amorphous mixed oxide of indium, gallium and zinc in the atomic proportions 4:1:1, In atom (bonded to 6 O; 3.89 Å from the defect) at an O vacancy with one H 3.2 Å away (charge -1; as H on metal; the missing O was bonded to 2 In, 1 Ga and 1 Zn; the metals nearest to the vacant site are Ga at 1.5 Å, In at 1.9 Å, In at 2.1 Å, Ga at 3.7 Å and In at 3.8 Å); HSE06 on r2SCAN geometries (remark: such values missed their lab check, which had only other elements; a learned potential made the glass; it may ionize in a larger cell; metals trap two of the electrons, and in HSE06 such forms are almost never as stable as charge +1; includes a lasting rearrangement of the glass); quadrupole coupling constant C_Q of ¹¹⁵In 205 MHz
amorphous mixed oxide of indium, gallium and zinc in the atomic proportions 2:1:2, In atom (bonded to 4 O and 1 H; to 5 O without the defect; 1.77 Å from the defect) at interstitial H (charge -1; as H on metal; nearest metals Ga at 1.7 Å, In at 1.8 Å, Zn at 3.0 Å, In at 3.0 Å and Zn at 3.1 Å); LAK on r2SCAN geometries (remark: such values missed their lab check, which had only other elements; a learned potential made the glass; usually not the lowest form at this charge; includes a lasting rearrangement of the glass); quadrupole coupling constant C_Q of ¹¹⁵In 305 MHz
amorphous form of In2O3, In atom (bonded to 4 O at 2.09 to 2.13 Å), defect-free, quenched sample 6; r2SCAN with semicore states (remark: such values missed their lab check, which had only other elements; a learned potential made the glass; the sign means little, as η is near 1); quadrupole coupling constant C_Q of ¹¹⁵In -305 MHz
amorphous mixed oxide of indium, gallium and zinc in the atomic proportions 3:1:1, In atom (bonded to 6 O; 3.24 Å from the defect) at an O vacancy holding one H (charge -1; as H on metal; the missing O was bonded to 2 In and 2 Zn; nearest metals Zn at 1.7 Å, In at 1.9 Å, Zn at 2.2 Å, In at 2.4 Å and Zn at 3.3 Å); r²SCAN (remark: such values missed their lab check, which had only other elements; a learned potential made the glass; it may ionize in a larger cell; metals trap two of the electrons, and in HSE06 such forms are almost never as stable as charge +1; the sign means little, as η is near 1); quadrupole coupling constant C_Q of ¹¹⁵In -187 MHz; quadrupole asymmetry parameter η 0.94
amorphous In-Zn oxide (In:Zn = 1:1), In atom (bonded to 5 O at 2.05 to 2.44 Å), defect-free, quenched sample 7; r2SCAN with semicore states (remark: such values missed their lab check, which had only other elements; a learned potential made the glass); quadrupole coupling constant C_Q of ¹¹⁵In 207 MHz
amorphous mixed oxide of indium, gallium and zinc in the atomic proportions 10:1:1, In atom (bonded to 6 O; 3.55 Å from the defect) at interstitial H (charge -1; as H on metal; nearest metals Ga at 1.6 Å, In at 2.9 Å, In at 3.1 Å, Zn at 3.2 Å and In at 3.3 Å); LAK on r2SCAN geometries (remark: such values missed their lab check, which had only other elements; a learned potential made the glass; the structure isn't a minimum in HSE06; usually not the lowest form at this charge); quadrupole coupling constant C_Q of ¹¹⁵In -181 MHz
a-In-Zn-O (cation ratio In:Zn = 5:1), In atom (bonded to 6 O and 1 H; to 6 O without the defect; 2.14 Å from the defect) at interstitial H (charge -1; as H on metal; nearest metals In at 1.8 Å, In at 1.9 Å, In at 2.1 Å, Zn at 3.1 Å and In at 3.4 Å); HSE06 on r2SCAN geometries (remark: such values missed their lab check, which had only other elements; a learned potential made the glass; the structure isn't a minimum in HSE06; usually not the lowest form at this charge); quadrupole coupling constant C_Q of ¹¹⁵In 178 MHz
amorphous InGaZnO4 of low density (5.24 g/cm³), In atom (bonded to 4 O; to 5 O without the defect; 1.73 Å from the defect) at an O vacancy with one H 3.7 Å away (charge -1; as H on metal; the missing O was bonded to 1 In and 2 Zn; the metals nearest to the vacant site are In at 1.7 Å, Zn at 1.8 Å, Zn at 1.9 Å, Zn at 2.5 Å and Zn at 3.2 Å); HSE06 on r2SCAN geometries (remark: such values missed their lab check, which had only other elements; a learned potential made the glass; metals trap two of the electrons, and in HSE06 such forms are almost never as stable as charge +1); quadrupole coupling constant C_Q of ¹¹⁵In 361 MHz
amorphous mixed oxide of indium, gallium and zinc in the atomic proportions 1:1:4, In atom (bonded to 6 O; 2.70 Å from the defect) at interstitial H (charge +1; as a hydroxyl; nearest metals Zn at 2.4 Å, Ga at 2.4 Å, Zn at 2.6 Å, In at 2.7 Å and Ga at 2.8 Å); HSE06 on r2SCAN geometries (remark: such values missed their lab check, which had only other elements; a learned potential made the glass; includes a lasting rearrangement of the glass); quadrupole coupling constant C_Q of ¹¹⁵In -231 MHz
amorphous In-Ga oxide (In:Ga = 1:2), In atom (bonded to 6 O; 3.50 Å from the defect) at an O vacancy holding two H (charge +2; as one H on metal and a hydroxyl; the missing O was bonded to 2 Ga; nearest metals Ga at 1.8 Å, Ga at 2.0 Å, Ga at 2.7 Å, In at 3.3 Å and In at 3.5 Å); r²SCAN (remark: such values missed their lab check, which had only other elements; a learned potential made the glass); quadrupole coupling constant C_Q of ¹¹⁵In -119 MHz; quadrupole asymmetry parameter η 0.66
amorphous mixed oxide of indium, gallium and zinc in the atomic proportions 1:2:1, In atom (bonded to 5 O; to 6 O without the defect; 2.89 Å from the defect) at an O vacancy (charge 0; the missing O was bonded to 1 In and 2 Ga; nearest metals Ga at 1.5 Å, Ga at 1.8 Å, In at 2.9 Å, In at 2.9 Å and Zn at 3.2 Å); LAK on r2SCAN geometries (remark: such values missed their lab check, which had only other elements; a learned potential made the glass); quadrupole coupling constant C_Q of ¹¹⁵In 333 MHz
amorphous In-Ga-Zn oxide (In:Ga:Zn = 2:1:3), In atom (bonded to 5 O at 2.07 to 2.26 Å), defect-free, quenched sample 7; LAK on r2SCAN geometries (remark: such values missed their lab check, which had only other elements; a learned potential made the glass); quadrupole coupling constant C_Q of ¹¹⁵In 173 MHz
amorphous mixed oxide of indium, gallium and zinc in the atomic proportions 3:2:1, In atom (with a share of the trapped electrons; neighbours O at 2.19, 2.25, 2.27 and 2.27 Å; nearest metal In at 2.98 Å; 2.76 Å from the defect) at interstitial H (charge -1; as a hydroxyl; nearest metals Ga at 2.5 Å, Ga at 2.6 Å, Ga at 2.6 Å, In at 2.8 Å and In at 2.8 Å); HSE06 on r2SCAN geometries (remark: such values missed their lab check, which had only other elements; a learned potential made the glass; it may ionize in a larger cell; metals trap two of the electrons, and in HSE06 such forms are almost never as stable as charge +1; includes a lasting rearrangement of the glass; the sign means little, as η is near 1); quadrupole coupling constant C_Q of ¹¹⁵In -144 MHz; quadrupole asymmetry parameter η 1
amorphous In-Ga-Zn oxide (In:Ga:Zn = 2:3:1), In atom (bonded to 6 O; 3.66 Å from the defect) at an O vacancy holding two H (charge +2; as one H on metal and a hydroxyl; the missing O was bonded to 1 In, 2 Ga and 1 Zn; nearest metals Ga at 1.8 Å, Ga at 2.3 Å, In at 2.4 Å, Zn at 2.8 Å and Ga at 3.4 Å); r²SCAN (remark: such values missed their lab check, which had only other elements; a learned potential made the glass); quadrupole coupling constant C_Q of ¹¹⁵In -292 MHz; quadrupole asymmetry parameter η 0.25
amorphous In-Ga oxide (In:Ga = 2:1), In atom (neighbours O at 1.99, 2.06, 2.09, 2.22 and 2.52 Å; nearest metal Ga at 2.99 Å; 2.46 Å from the defect) at an O vacancy (charge +2; the missing O was bonded to 4 In; nearest metals In at 2.3 Å, In at 2.4 Å, In at 2.5 Å, In at 2.8 Å and In at 3.0 Å); r²SCAN (remark: such values missed their lab check, which had only other elements; a learned potential made the glass); quadrupole coupling constant C_Q of ¹¹⁵In -355 MHz; quadrupole asymmetry parameter η 0.49
a-In-Zn-O (cation ratio In:Zn = 2:1), In atom (bonded to 4 O and 1 H; to 5 O without the defect; 1.85 Å from the defect) at interstitial H (charge -1; as H on metal; nearest metals Zn at 1.7 Å, In at 1.9 Å, Zn at 2.8 Å, Zn at 3.0 Å and Zn at 3.4 Å); r²SCAN (remark: such values missed their lab check, which had only other elements; a learned potential made the glass; usually not the lowest form at this charge; includes a lasting rearrangement of the glass); quadrupole coupling constant C_Q of ¹¹⁵In 197 MHz; quadrupole asymmetry parameter η 0.88